First-principles data

- Mn6SiGeC2 [I-42m], +1% biaxial strain in the (001) plane: HSE06 (remark: doubtful: it relaxed to a cell whose proportions differ from the given one's by over 8%) atomic volume 14.3 A^3/atom
- Pd6NiBi [P4/mmm], +2% uniaxial strain along [001]: HSE06 computed E<sub>gap</sub> 0.00 eV
- trigonal Cd<sub>5</sub>BeS<sub>5</sub>Te [P3m1]: MACE-MPA-0 (machine-learned potential) lowest optical-branch frequency at the BZ center (negative for an imaginary mode) 20.20 cm^-1
- Pb3ZnSeTe3 [P3m1]: r2SCAN median ħω of optical transitions 3.890 eV